| Formula | System | Theory | Remark | Result |
|---|---|---|---|---|
| amorphous SiO2 surface with an OH density of 4.1 nm⁻² | reaction [CH3O3S]* + Hf(NMe2)4 → NMe2* + [CH3O3S]Hf(NMe2)3 (Hf(NMe2)4 = tetrakis(dimethylamido)hafnium) at a full inhibitor layer of methanesulfonic acid (bound by MeSO3H + OH* → CH3SO3* + H2O; 3.4 per nm²), slab cell with a surface area of 1.45 nm² | rev-vdW-DF2//r2SCAN+rVV10 | not checked against measurements; one patch of a glass that a learned potential made; the separated products may be too high; the slab has a lower form | E(separated products) − E(separated reactants) -0.54 eV |
| clean amorphous InGaZnO4 with adsorbed CO2 | not dissociated, surface concentration 0.86E14 cm-2 | r2SCAN+rVV10 | one small patch, and a learned potential made the glass; a bond of the surface opens | shortest bond from adsorbate O to surface Zn 2.00 angstrom; shortest bond from adsorbate O to surface Ga 1.85 angstrom; shortest bond from adsorbate C to surface O 1.30 angstrom; largest adsorption-induced change in C-O bond length 0.151 angstrom |